Computed values

compound  space group  case  theory  remark  result
vanadium aluminium carbide  P6$_3$/mmc  Li diffusion by exchange with a vacancy, substitutional on the Al site, paired with V_Al  PBEsol on r2SCAN geometries  not checked against measurements  binding energy of the solute–vacancy pair (positive values mean binding) -0.11 eV
CdI2-type hafnium disulphide  -  vanadium at the Hf position  r2SCAN+rVV10 with HSE06 band edges  a lower state may be missing; this method missed its lab check  lowest stable charge state q -2 e
monoclinic Hf$_{0.5}$Zr$_{0.5}$O$_2$ (P21/c) missing 1.56% of its O atoms, with the resulting vacancies uncompensated  -  lattice-matched to the polar phase's (111) plane under 0% biaxial strain, own minimum-energy orientation, cation disorder from a single Hf$_{16}$Zr$_{16}$O$_{63}$ SQS  HSE06 on r2SCAN+rVV10 geometries  not checked against measurements; the monoclinic phase is strongly distorted  relative energy (polar Pca2_1 film = 0) 17.5 meV per formula unit
wurtzite aluminium nitride  -  Y at the Al position neighboring Ti at the Al position, charge -1, spin 1, about Cs symmetry, nucleus: Ti with 5 N at 2.04 to 2.69 Å, part of the defect and with the most spin  DD-PBE0 on HSE06 geometries  not checked against measurements  nuclear quadrupole coupling constant C$_Q$ of ⁴⁷Ti 9.10 MHz
slab model of the antipolar orthorhombic Pbca HfO$_2$ (100) surface (free-standing, 6 cation layers)  -  indexed in a 10.0 × 5.2 × 5.0 Å basis, double-sided NH$_3$ adsorption, 1 per side per 26 Å² cell  PBEsol on r2SCAN+rVV10 geometries  not checked against measurements; the bare film is only metastable  energy of adsorption on the initially bare film, per NH$_3$ (negative when energetically favoured) -1.590 eV
gaseous Zn(OH)2  -  name: dihydroxozinc  binary-encounter-Bethe (BEB) theory on G0W0 levels//ωB97X-D3(BJ)  this method missed its lab check  peak electron-impact total ionization cross section (TICS) 7.04 Å²
amorphous In-Ga-Zn-O (In:Ga:Zn = 2:3:1)  -  O atom (bonded to 2 In, 1 Ga and 1 Zn; 3.00 Å from the defect) at interstitial H (charge -1; as H on metal; nearest metals Ga at 1.9 Å, In at 1.9 Å, Ga at 3.0 Å, Ga at 3.2 Å and Ga at 3.3 Å)  r²SCAN  not checked against measurements; a learned potential made the glass; usually not the lowest form at this charge; without the cell's charged background, about 0.2 eV higher per unit of positive charge; with the core hole its sign may differ  initial-state O 1s core-level binding energy shift relative to the O average in the defect-free film -0.04 eV; defect-induced initial-state shift in the O 1s binding energy of the same atom -0.21 eV
a single Au adatom at a B step (with a triangular microfacet) of Zr(0001)  -  -  transition-state theory on r2SCAN+rVV10 with PBEsol's prefactor  this method missed its lab check on barriers; the slab's magnetism may be an artefact  Γ$_{hop}$ per path on the terrace at 25 °C 4.5e+09 s⁻¹; Γ$_{hop}$ per path on the terrace at 100 °C 1.4e+10 s⁻¹; Γ$_{hop}$ per path on the terrace at 250 °C 5.2e+10 s⁻¹
zeta-niobia  -  Co at the Nb position  HSE  -  Co–O nearest-neighbour bond length for charge +5 1.77 Å; off-center displacement of Co (charge state +5) 1.40 Å; Co–O nearest-neighbour bond length for charge +4 1.74 Å; off-center displacement of Co (charge state +4) 1.54 Å; Co–O nearest-neighbour bond length for charge +3 1.76 Å; off-center displacement of Co (charge state +3) 1.47 Å
aqueous oxidation of the Si-Si bond of SiF-Si across the dimer of a nine-atom cage cut from Si(100) and capped with H (a cluster model of silicon) by HO2⁻  -  3 extra explicit H2O, [etchant] = 1 M, multistep oxidation pathway  ωB97M-V/SMD//B3LYP-D4  this method missed its lab check; no saddle was found, so a constrained structure stands in for it  electronic energy of the first transition state (Si-O bond formation) relative to the separated reactants -27.2 kJ/mol
hexagonal lanthanum(III) oxide  -  Bi at the La position, total spin moment of 1 μB in the +1 charge state and 0 μB in the 0 charge state  HSE  one charge is never the lowest (negative U); such values missed their lab check  full width at half maximum of the emission band at 0 K for electron capture at charge +1 0.49 eV
β-Ga2O3  C2/m  Fe on Ga's site next to Zr on Ga's site, charge +1, spin 5/2, on the Ga site with 6 O at a mean 2.00 Å and the Ga site with 6 O at a mean 2.00 Å, about C1 symmetry  PBEsol on HSE06 geometries  -  summed spin population Σρ(Fe) 4.05 electrons; summed spin population Σρ(Ga) 0.06 electrons; summed spin population Σρ(O) 0.89 electrons; summed spin population Σρ(Zr) 0.01 electrons
amorphous InGaZnO4 with 6.9 OH per nm²  -  band of the O-H stretch of OH bonded to Ga and Mo (one mode per cell) at the reacting site after the step O-H* + MoO2Cl2 → O-MoO2Cl* + HCl, 1.2 nm² cell  rev-vdW-DF2  one small patch, and a learned potential made the glass; the product may have lower forms  average length of the stretching bonds 0.973 Å
4H-SiC with SiO$_2$ films on its polar faces  -  C atom (bonded to 1 N at 1.53 Å and 3 Si at 1.95 to 1.98 Å; bonded to the added N; 1.4 Å into the 4H-SiC from the interface at the Si face (0001) of 4H-SiC) at a Si dangling bond (backed by three C) with N in place of the Si (charge +1; spin moment 1 μB; 1.2 Å into the 4H-SiC from the interface at the Si face (0001) of 4H-SiC) in a stack  HSE06 ΔSCF  atoms' shifts narrowly missed their lab check; one small model of the interface; the mean of any spin-split line  C 1s core-level shift relative to the same atom in the defect-free structure 2.26 eV
(110)-oriented germanium with hydrogen surface termination outside the reaction site  -  those unreacted Ge-H bonds that were held in place (9 per cell) around the step SiH3CH3(g) → SiH2CH3* + H* (at two bonded surface atoms (bare Ge and bare Ge)), supercell cross-section 1.4 nm²  finite-field PBEsol  not checked against measurements; each bond is taken as a local mode  summed IR stretch intensity (before the step, E ⊥ surface) 133 km/mol
zinc-blende boron monophosphide  -  Cr at the B position, defect charge -1, carrier-phonon scattering not included  HSE06 (partly with r2SCAN force constants) + T-matrix and Boltzmann transport  the same calculation in r2SCAN missed its lab check on dopants that give free carriers; from a small supercell, whose images affect the defect strongly  phononic thermal conductivity at room temperature with 1 × 10¹⁷ defects per cubic centimeter 531 W m-1 K-1; lattice component of the thermal conductivity at room temperature with 1 × 10¹⁸ defects per cm³ 496 W m-1 K-1; lattice thermal conductivity (LTC) with 1 × 10^19 defects/cm^3 at room temperature 363 W m-1 K-1; k$_{ph}$ (300 K, defect conc. 1e20 cm⁻³) 178 W m-1 K-1; lattice thermal conductivity (LTC) with 1 × 10^21 defects/cm^3 at room temperature 63.6 W m-1 K-1